First-principles data

Mg2Zn5O7 (No. 44), neutral Zn vacancy (site 3 of 3), supercell of 28 atoms | r²SCAN+D4 | total magnetic moment per cell 2 μ_B | maximum local spin moment 0.364 μ_B
Ti4In2C (I41/amd), (001) surface, 19.1 Å film | HSE06 hybrid DFT | density of electronic states g(E) within roughly 0.2 eV on either side of the Fermi level 0.705 states/eV per atom
IrRhP4 (Pc) | DFT-LDA | effective mass of electrons 1.24 mₑ
MnFe3N4 (No. 121), Mn-site Cr, 1 of 4 replaced | r2SCAN meta-GGA (remark: doubtful: the cells may be in different spin or electronic states, so their differences needn't come from the stated change) | substitutional energy -1.3 eV